Calculated properties

Task: estimate the HSE result for a vanadium dopant on a silicon site neighboring a hydrogen interstitial defect in 4H-silicon carbide [P6₃mc, #186] (Si(h) site, total magnetization 2 μ_B (q = 0) and 1 μ_B (q = -1), metastable structure at q = 0).
Answer: (0/−) CTL above the VBM 1.99 eV and (0/−) CTL below the CBM 1.16 eV

Q: What does HSE06 + a hydrogenic model with r2SCAN's band mass give for an I(Se) center in hexagonal cadmium selenide (remark: spin-orbit coupling matters here, and is left out; this method missed its lab check)?
A: The (+/0) CTL above the VBM is 1.57 eV and the (+/0) CTL below the CBM is 0.02 eV.

Q: What does r2SCAN+rVV10 give for substrate-free 1L 2H-MoSe₂ with one Fe adatom (remark: the same atoms are lower as another defect; such values missed their lab check)?
A: The (0/−) CTL above the VBM is 1.85 eV, the (0/−) CTL below the CBM is -0.28 eV and the absolute (0/-1) transition level (vacuum level = 0) is -3.73 eV.

Task: estimate the DD-r2SCAN result for the N(O)-Ta(Hf) complex in monoclinic hafnium oxide (3-coordinate O site, mean O–Hf bond length 2.08 Å, spin-only moments 1 μB (charge +3) and 0 μB (charge +2), charge +2 in a higher-lying local minimum) (remark: one charge is never the lowest (negative U); the pair isn't bound at some charges).
Answer: (3+/2+) CTL above the VBM 2.28 eV and (3+/2+) CTL below the CBM 4.30 eV

Q: What does DD-RSH-CAM give for a Nᵢ center in Zn₃MgSe₄ [P-43m, #215] (ordered alloy) (remark: a lower state may be missing; this method missed its lab check)?
A: The (+/0) CTL above the VBM is 1.07 eV, the (+/0) CTL below the CBM is 2.30 eV, the (0/−) CTL above the VBM is 2.28 eV and the (0/−) CTL below the CBM is 1.09 eV.

Q: What does rev-vdW-DF2 give for the in-layer Si interstitial in free-standing WSi₂N₄ monolayer (remark: the same atoms are lower as another defect; such values missed their lab check)?
A: The (+/0) CTL above the VBM is 0.43 eV, the (+/0) CTL below the CBM is 1.65 eV, the absolute (+1/0) transition level (vacuum level = 0) is -4.92 eV, the (0/−) CTL above the VBM is 1.91 eV, the (0/−) CTL below the CBM is 0.17 eV and the absolute (0/-1) transition level (vacuum level = 0) is -3.44 eV.

Q: What does G0W0@r2SCAN + r2SCAN+rVV10 relaxation energies give for interstitial P in cristobalite-like GeSe2 [I-42d] (remark: a lower state may be missing; the guest may have taken a host atom's site; not converged with the cell's size; not checked against measurements)?
A: The (+/−) CTL above the VBM is 1.18 eV.

Task: estimate the r²SCAN result for F on O's site next to interstitial H in HfZrO4 [Pc] (on the O site with 1 Hf + 2 Zr neighbours at a mean 2.11 Å, net spin 0 μB at charge +2 and 1 μB at charge +1) (remark: one charge is never the lowest (negative U); the pair isn't bound at some charges; this method missed its lab check).
Answer: (2+/+) CTL above the VBM 4.30 eV and (2+/+) CTL below the CBM 0.16 eV

Q: What does r2SCAN with HSE06 band edges give for a Pt(La) center in hexagonal lanthanum oxide [P-3m1, #164] (remark: spin-orbit coupling matters here, and is left out; less sure for a partly filled d or f shell; r2SCAN misplaces the host's 4f levels; a charge may not be stable; an unsure finite-size correction; the carriers may be the host's own; the host's gap may be too narrow)?
A: The (6+/5+) CTL above the VBM is 0.23 eV and the (6+/5+) CTL below the CBM is 5.05 eV.

Task: estimate the r²SCAN result for Fe interstitial in a-HfO₂ (mean of per-cell minimum-energy sites) (remark: not checked against measurements; a learned potential made the glass).
Answer: (3+/2+) CTL above the VBM 1.59 eV and (2+/+) CTL above the VBM 2.93 eV

Q: What does HSE give for a Zr(Y) center in cubic yttrium oxide (6-coordinate Y site, mean Y–O bond length 2.28 Å, spin-only moments 1 μB (charge 0) and 0 μB (charge -1), charge 0 in a higher-lying local minimum)?
A: The (0/−) CTL above the VBM is 5.25 eV and the (0/−) CTL below the CBM is 0.41 eV.

Task: estimate the HSE result for the S(O)-Hᵢ complex in monoclinic gallium oxide (O site with Ga coordination number 3 and average bond distance 1.91 Å, supercell moment 1 μB for charge +2, 0 μB for charge +1) (remark: one charge is never the lowest (negative U); the pair isn't bound at some charges).
Answer: (2+/+) CTL above the VBM 0.75 eV and (2+/+) CTL below the CBM 3.46 eV

In the lab, Si (Fd-3m) shows a defect level below the conduction band of 0.62 eV (for Ir, donor, substitutional, DLTS).
Q: What does HSE give for an Ir(Si) center in silicon (total magnetic moment 0 μB for q = +1 and 1 μB for q = 0)?
A: The (+/0) CTL above the VBM is 0.60 eV and the (+/0) CTL below the CBM is 0.54 eV.

Task: estimate the HISS result for a Pd(Mg) center in magnesium oxide (total magnetic moment 1 μB for q = -1 and 0 μB for q = -2) (remark: this method missed its lab check).
Answer: (−/2−) CTL above the VBM 6.72 eV and (−/2−) CTL below the CBM 1.09 eV

Task: estimate the r²SCAN result for a Te(O) center in zinc oxide (total magnetic moment 0 μB for q = +2 and 1 μB for q = +1) (remark: one charge would lose its carrier to a band; this method missed its lab check).
Answer: (2+/+) CTL above the VBM -0.28 eV and (2+/+) CTL below the CBM 1.54 eV

Task: estimate the HSE result for a Sn(P) center in Al₃GaP₄ [P-43m, #215] (ordered alloy) (remark: a charge may not be stable; not checked against measurements).
Answer: (2+/+) CTL above the VBM 0.06 eV and (2+/+) CTL below the CBM 2.24 eV

Q: What does DD-RSH-CAM give for an Auᵢ center in orthorhombic strontium bismuth tantalate [Cmc2₁, #36] (remark: a lower state may be missing; spin-orbit coupling matters here, and is left out; less sure for a partly filled d or f shell; an unsure finite-size correction; this method missed its lab check)?
A: The (5+/3+) CTL above the VBM is 1.25 eV and the (5+/3+) CTL below the CBM is 3.18 eV.

Q: What does r2SCAN with HSE06 band edges give for Ce on Si's site in ZrSiO4 [I41/amd] (remark: less sure for a partly filled d or f shell; the host's gap may be too narrow; not checked against measurements)?
A: The (0/−) CTL above the VBM is 4.76 eV and the (0/−) CTL below the CBM is 1.69 eV.

Experimentally, GaAs (F-43m) has a defect level above the valence band of 0.17 eV (for Sn, acceptor, As site).
Task: estimate the r²SCAN result for a Sn(As) center in gallium arsenide (total magnetic moment 1 μB for q = 0 and 0 μB for q = -1) (remark: depends on the cell's size; this method missed its lab check).
Answer: (0/−) CTL above the VBM 0.14 eV and (0/−) CTL below the CBM 0.82 eV

Task: estimate the r²SCAN result for a Mn(Si) center in sinoite (disilicon dinitride oxide) (total magnetic moment 3 μB for q = 0 and 4 μB for q = -1) (remark: this method missed its lab check).
Answer: (0/−) CTL above the VBM 1.97 eV and (0/−) CTL below the CBM 3.66 eV

Q: What does HISS give for the V(Ge)-Liᵢ complex in germanium (total magnetic moment 2 μB for q = -1 and 1 μB for q = -2) (remark: the spin is unsure; this method missed its lab check)?
A: The (−/2−) CTL above the VBM is 0.46 eV and the (−/2−) CTL below the CBM is 0.61 eV.

Q: What does HSE give for Ru on Ti's site in rutile TiO2 [P42/mnm] (net spin 2 μB at charge 0 and 1 μB at charge -1) (remark: depends on the cell's size)?
A: The (0/−) CTL above the VBM is 2.16 eV and the (0/−) CTL below the CBM is 1.26 eV.

Task: estimate the DD-RSH-CAM result for a Taᵢ center in cubic scandium oxide [Ia-3, #206] (remark: a lower state may be missing; spin-orbit coupling matters here, and is left out; less sure for a partly filled d or f shell; a charge may not be stable; the host's gap may be too wide; this method missed its lab check).
Answer: (4+/3+) CTL above the VBM 4.15 eV, (4+/3+) CTL below the CBM 3.13 eV, (3+/2+) CTL above the VBM 4.33 eV and (3+/2+) CTL below the CBM 2.94 eV

Q: What does HSE give for a Cu(Al) center in YAG (YAG) [Ia-3d, #230] (lattice site of multiplicity 16 and Wyckoff letter a, bonded to 6 O, bond lengths averaging 1.92 Å) (remark: less sure for a partly filled d or f shell; a charge may not be stable; the carriers may be the host's own; the host's gap may be too narrow; this method missed its lab check)?
A: The (2+/+) CTL above the VBM is 0.00 eV and the (2+/+) CTL below the CBM is 6.28 eV.